CuNi4Se8 (F-43m) by r2SCAN meta-GGA -> maximum local magnetic moment 0.06 μB, μ_0M_s 0.01 T
Mn3O5(OH) (Cm), (301) face by r2SCAN meta-GGA (remark: may be polar) -> surface energy 0.83 J/m²
Rb3AuSn4 (Pmmn) by r2SCAN+rVV10 -> mean atomic volume 38.5 Å3/atom
SrAg4Si2 (Cmmm) by r2SCAN meta-GGA -> mean atomic volume 19.4 Å3/atom
La4SbTe2 (I-42d) by GGA-PBEsol -> density 7.21 g/cm³, energy above the lowest-energy combination of other phases -2 meV atom⁻¹, DOS(EF) 0.60 per eV per atom
YRuGa2 (Pnma) by r2SCAN meta-GGA -> net spin moment 0.00 μB per atom
Gd2CI (P6_3/mmc) by r2SCAN meta-GGA -> K0 67 GPa
Sr2PtN2 (I4/mmm) by r2SCAN meta-GGA -> maximum phonon frequency ω_max at the Gamma point (no NAC) 718 cm^-1, minimum optical vibrational frequency 110 cm^-1, RMS phonon frequency 291 cm^-1
Mg3Se2S (Cc) by r2SCAN+rVV10 -> density 2.93 g/cm³, energy above the lowest-energy combination of other phases 39 meV atom⁻¹, cohesive energy (E_coh) 3.83 eV per atom
BaAu2SiSe4 (C222_1) by DD-RSH-CAM with spin-orbit coupling -> calculated energy by which the lowest direct gap exceeds the band gap with the DD-RSH-CAM functional 0.26 eV
Zn2Ge3O8 (P4_332) by Boltzmann equation in r2SCAN -> wave-like tunneling fraction of the lattice thermal conductivity at 300 K from the Boltzmann transport equation with r2SCAN 4.65 %, lattice thermal conductivity anisotropy ratio κ_max/κ_min at 300 K (BTE, r2SCAN) 1.00, minimum over directions of the lattice thermal conductivity κl at 300 K from r2SCAN Boltzmann transport 10.97 W/(m K), mean relative phonon linewidth at 300 K (BTE, r2SCAN) 1.44 %, average lattice thermal conductivity at 300 K (r2SCAN) 11.0 W/(m K)
Hf3Ge2 (P4/mbm) by r2SCAN meta-GGA -> K0 143 GPa